[r2SCAN+D3(BJ)] Hf2SnS4TeSe (Cm): a-axis lattice constant = 14.16 angstrom, b lattice parameter = 3.727 angstrom, unit cell dimension c = 9.076 angstrom, ρ_calc = 5.871 g/cm³, mean nearest-neighbor separation = 2.571 angstrom, ∠(a, c) of the conventional cell = 106.8 deg
[r²SCAN] Ba2NF (R-3m): a-axis lattice constant = 3.994 angstrom, unit cell dimension c = 19.92 angstrom, ρ_calc = 5.569 g/cm³, mean nearest-neighbor separation = 2.799 angstrom, shortest N nearest-neighbour distance = 2.753 angstrom, distance from nitrogen to the furthest atom in its first coordination sphere = 2.753 angstrom
[r²SCAN] BaCu2GeS3Se (P1): a-axis lattice constant = 6.173 angstrom, b lattice parameter = 6.264 angstrom, unit cell dimension c = 6.291 angstrom, ρ_calc = 4.617 g/cm³, mean nearest-neighbor separation = 2.383 angstrom
[r²SCAN] Ti2Co intermetallic (I4/mmm), under an applied pressure of 8 GPa: a-axis lattice constant = 2.954 angstrom, unit cell dimension c = 9.426 angstrom, ρ_calc = 6.246 g/cm³, mean nearest-neighbor separation = 2.551 angstrom, shortest Co nearest-neighbour distance = 2.551 angstrom, distance from cobalt to the furthest atom in its first coordination sphere = 2.551 angstrom
[r²SCAN] MgVO3 (Cmcm): a-axis lattice constant = 5.252 angstrom, b lattice parameter = 10.10 angstrom, unit cell dimension c = 5.226 angstrom, ρ_calc = 2.953 g/cm³, mean nearest-neighbor separation = 1.823 angstrom
[r²SCAN] In8SnPb intermetallic (C2/m), -2.4% (010) biaxial strain: a-axis lattice constant = 27.52 angstrom, b lattice parameter = 3.622 angstrom, unit cell dimension c = 5.477 angstrom, ρ_calc = 7.718 g/cm³, mean nearest-neighbor separation = 3.248 angstrom, shortest Sn nearest-neighbour distance = 3.269 angstrom
[r²SCAN] RuPSe (P2_1/c), +2.25% (001) biaxial strain: a-axis lattice constant = 6.069 angstrom, b lattice parameter = 6.083 angstrom, unit cell dimension c = 5.997 angstrom, ρ_calc = 6.867 g/cm³, mean nearest-neighbor separation = 2.413 angstrom, shortest P nearest-neighbour distance = 2.401 angstrom [experimental value: unstrained RuPSe (arsenopyrite type, P21/c): density = 7.14 g/cm³ (298 K, X-ray density)]
[r²SCAN] KTaO3 (Pm-3m): a-axis lattice constant = 3.990 angstrom, ρ_calc = 7.006 g/cm³, mean nearest-neighbor separation = 2.160 angstrom, average distance between K and its 12 nearest neighbours = 2.821 angstrom [experimental value: a = 3.989 Å (perovskite, cubic or pseudocubic cell), density = 7.012 g/cm³ (cubic perovskite)]
[r²SCAN] VTiSiC3 (P3m1): a-axis lattice constant = 3.162 angstrom, unit cell dimension c = 8.027 angstrom, ρ_calc = 3.893 g/cm³, mean nearest-neighbor separation = 1.924 angstrom, shortest Ti nearest-neighbour distance = 2.003 angstrom, distance from titanium to the furthest atom in its first coordination sphere = 2.111 angstrom
[r²SCAN] Al3Ni2 intermetallic (Immm), +2% (100) biaxial strain: a-axis lattice constant = 2.753 angstrom, b lattice parameter = 3.705 angstrom, unit cell dimension c = 13.04 angstrom, ρ_calc = 4.953 g/cm³, mean nearest-neighbor separation = 2.453 angstrom, shortest Al nearest-neighbour distance = 2.444 angstrom [experimental value: unstrained Al3Ni2 (hexagonal, P-3m1): density = 4.76 g/cm³]
[r²SCAN] ordered Sc0.5In0.5N (P3m1), -3% uniaxial deformation along [1-100]: a-axis lattice constant = 3.484 angstrom, unit cell dimension c = 5.552 angstrom, ρ_calc = 5.234 g/cm³, mean nearest-neighbor separation = 2.113 angstrom, shortest In nearest-neighbour distance = 2.149 angstrom, distance from indium to the furthest atom in its first coordination sphere = 2.181 angstrom
[HSE06+D3] ordered Hf0.5Zr0.5SSe (Cm), +3% uniaxial deformation along [010]: a-axis lattice constant = 13.78 angstrom, b lattice parameter = 3.809 angstrom, unit cell dimension c = 6.361 angstrom, ρ_calc = 5.481 g/cm³, mean nearest-neighbor separation = 2.578 angstrom, shortest S nearest-neighbour distance = 2.522 angstrom
[r2SCAN+D3(BJ)] ordered ZrPtSe3.5Te0.5 (P3m1), +0.5% uniaxial deformation along [1-100]: a-axis lattice constant = 3.803 angstrom, unit cell dimension c = 23.06 angstrom, ρ_calc = 7.228 g/cm³, mean nearest-neighbor separation = 2.621 angstrom, shortest Zr nearest-neighbour distance = 2.688 angstrom, distance from zirconium to the furthest atom in its first coordination sphere = 2.702 angstrom
[r²SCAN] MgZr2Ti intermetallic (P4/mmm): a-axis lattice constant = 3.038 angstrom, unit cell dimension c = 9.376 angstrom, ρ_calc = 4.885 g/cm³, mean nearest-neighbor separation = 3.014 angstrom
[r²SCAN] K2NaI2Br (Immm): a-axis lattice constant = 4.685 angstrom, b lattice parameter = 6.909 angstrom, unit cell dimension c = 14.31 angstrom, ρ_calc = 3.119 g/cm³, mean nearest-neighbor separation = 3.237 angstrom
[HSE06] magnesium zinc cadmium telluride MgZnCd5Te7 (Cm), under an applied pressure of 4 GPa: a-axis lattice constant = 31.91 angstrom, b lattice parameter = 4.462 angstrom, unit cell dimension c = 6.303 angstrom, ρ_calc = 5.831 g/cm³, mean nearest-neighbor separation = 2.702 angstrom, shortest Cd nearest-neighbour distance = 2.759 angstrom
[r²SCAN] NaBrF2 (P6_3/mmc), -0.5% uniaxial deformation along [0001]: a-axis lattice constant = 3.772 angstrom, unit cell dimension c = 11.72 angstrom, ρ_calc = 3.238 g/cm³, mean nearest-neighbor separation = 2.086 angstrom, shortest Br nearest-neighbour distance = 1.991 angstrom, distance from bromine to the furthest atom in its first coordination sphere = 1.991 angstrom
[r²SCAN] Al2GeS (I-42d): a-axis lattice constant = 5.563 angstrom, unit cell dimension c = 11.32 angstrom, ρ_calc = 3.009 g/cm³, mean nearest-neighbor separation = 2.420 angstrom
[r²SCAN] Sr6AsN (C2/m): a-axis lattice constant = 7.369 angstrom, b lattice parameter = 12.97 angstrom, unit cell dimension c = 7.018 angstrom, ρ_calc = 3.188 g/cm³, mean nearest-neighbor separation = 2.715 angstrom, ∠(a, c) of the conventional cell = 107.3 deg
[r²SCAN] ordered Mg0.2Cd0.8S0.4Se0.6 (R3m), -3% uniaxial deformation along [0001]: a-axis lattice constant = 4.271 angstrom, unit cell dimension c = 50.45 angstrom, ρ_calc = 4.843 g/cm³, mean nearest-neighbor separation = 2.562 angstrom, shortest Mg nearest-neighbour distance = 2.532 angstrom, distance from magnesium to the furthest atom in its first coordination sphere = 2.548 angstrom
[r²SCAN] V8Pd intermetallic (I4/mmm), under an applied pressure of 1.5 GPa: a-axis lattice constant = 8.866 angstrom, unit cell dimension c = 3.042 angstrom, ρ_calc = 7.139 g/cm³, mean nearest-neighbor separation = 2.540 angstrom, shortest Pd nearest-neighbour distance = 2.638 angstrom, distance from palladium to the furthest atom in its first coordination sphere = 3.042 angstrom
[r²SCAN] magnesium molybdenum oxide MgMo2O4 (Fd-3m), under an applied pressure of 6 GPa: a-axis lattice constant = 8.448 angstrom, ρ_calc = 6.173 g/cm³, mean nearest-neighbor separation = 1.921 angstrom, shortest Mo nearest-neighbour distance = 2.101 angstrom, distance from molybdenum to the furthest atom in its first coordination sphere = 2.101 angstrom, ΔV/V0 = -2.603 %
[r²SCAN] LiGeN (P63mc): a-axis lattice constant = 2.987 angstrom, unit cell dimension c = 9.333 angstrom, ρ_calc = 4.310 g/cm³, mean nearest-neighbor separation = 2.040 angstrom
[r²SCAN] Bi2Te2O7 (C2/m), +1% uniaxial deformation along [100]: a-axis lattice constant = 8.244 angstrom, b lattice parameter = 7.828 angstrom, unit cell dimension c = 5.807 angstrom, ρ_calc = 7.037 g/cm³, mean nearest-neighbor separation = 2.014 angstrom, shortest Te nearest-neighbour distance = 1.896 angstrom
[r²SCAN] Mg3ZnNi2In3 intermetallic (P-62m) (remark: doubtful: the k-mesh, or the interpolation on it, may be too coarse): a-axis lattice constant = 7.500 angstrom, unit cell dimension c = 3.213 angstrom
[r²SCAN] TiZnBi intermetallic (I4/mmm): a-axis lattice constant = 4.209 angstrom, unit cell dimension c = 13.82 angstrom, ρ_calc = 8.745 g/cm³, mean nearest-neighbor separation = 2.836 angstrom, shortest Ti nearest-neighbour distance = 2.776 angstrom, distance from titanium to the furthest atom in its first coordination sphere = 3.003 angstrom
[r2SCAN+D3(BJ)] Y2H2SeS3 (Pm), -0.75% uniaxial strain along [010]: a-axis lattice constant = 5.510 angstrom, b lattice parameter = 4.022 angstrom, unit cell dimension c = 7.883 angstrom, ρ_calc = 3.374 g/cm³, mean nearest-neighbor separation = 2.049 angstrom, shortest Se nearest-neighbour distance = 2.755 angstrom
[HSE06] cadmium arsenide CdAs2 (I4_122), -3% (110) biaxial strain: a-axis lattice constant = 8.017 angstrom, unit cell dimension c = 4.565 angstrom, ρ_calc = 5.944 g/cm³, mean nearest-neighbor separation = 2.506 angstrom, shortest As nearest-neighbour distance = 2.418 angstrom, distance from arsenic to the furthest atom in its first coordination sphere = 2.700 angstrom [experimental value: unstrained CdAs2 (tetragonal, I4122): a = 7.954, c = 4.678 Å (300 K), density = 5.8 g/cm³]
[GGA-PBEsol] AgInSn intermetallic (P2/m): a-axis lattice constant = 6.685 angstrom, b lattice parameter = 3.086 angstrom, unit cell dimension c = 6.779 angstrom, ρ_calc = 8.414 g/cm³, mean nearest-neighbor separation = 2.964 angstrom, ∠(a, c) of the conventional cell = 105.5 deg
[r²SCAN] ordered Mg0.75Cd0.25O (Pmmm), +0.75% uniaxial deformation along [100]: a-axis lattice constant = 3.083 angstrom, b lattice parameter = 4.370 angstrom, unit cell dimension c = 6.202 angstrom, ρ_calc = 4.955 g/cm³, mean nearest-neighbor separation = 2.127 angstrom, shortest Mg nearest-neighbour distance = 2.073 angstrom
[r²SCAN] La2Ag3Zn (Cm): a-axis lattice constant = 10.91 angstrom, b lattice parameter = 4.775 angstrom, unit cell dimension c = 7.335 angstrom, ρ_calc = 7.763 g/cm³, mean nearest-neighbor separation = 2.891 angstrom, ∠(a, c) of the conventional cell = 131.7 deg
[r²SCAN] Cu4TiTe4 (I-42m), -0.75% uniaxial strain along [110]: a-axis lattice constant = 5.934 angstrom, unit cell dimension c = 12.10 angstrom, ρ_calc = 6.332 g/cm³, mean nearest-neighbor separation = 2.566 angstrom, shortest Cu nearest-neighbour distance = 2.546 angstrom, distance from copper to the furthest atom in its first coordination sphere = 2.869 angstrom